## Ca2Pt3ZnSi4 [#115], neutral Zn_Si (site 3 of 3), 40 atoms per supercell
HSE06 results
DOS within ~0.4 eV of E_F: 0.311 states/eV per atom

## AuIn2 [Fm-3m], Bi substituting for In, 1 in 16
r2SCAN results
DOS within ~0.4 eV of E_F: 0.330 states/eV per atom

## NiAs-type SnCu, Pd_Sn, 12.5% Pd-doped
r²SCAN+SOC results
DOS within ~0.4 eV of E_F: 0.351 states/eV per atom

## ordered ScSe0.8S0.2 [#87], neutral Vac_Sc (next to 2 S and 4 Se), 30 atoms per supercell
r²SCAN+rVV10 results
remark: doubtful: the average over energy may be far from the value at the Fermi level itself, and can even change the other way
DOS within ~0.4 eV of E_F: 0.502 states/eV per atom